When the (113) face of Ir8ZnGa5As in P4mm is calculated with r2SCAN, the surface energy is 1.56 J/m2.